Simulation summary

Calculations on rhombohedral ZnTiBr6 (#148) with LDA (VWN) yield a computed minimum vertical band gap of 1.195 eV. With PET-MAD-S 1.6 (machine-learned potential), we obtain for rhombohedral CuGaSTe (#160) (uniaxial strain ∥ [0001]: -1%) a strain energy of 0.649 meV atom⁻¹ and an applied uniaxial stress (σ > 0 for tension) of -0.897 GPa. Calculations on tetragonal LaFeSi (#129) with r2SCAN meta-GGA (remark: without LO-TO splitting) yield a top zone-centre optical mode of 384 cm^-1. With DFT (PBEsol), we obtain for Zn2SSe (P3m1) (+3% biaxial strain in the (0001) plane) a lattice strain Δd/d0 of the (0001) planes of -1.787 %.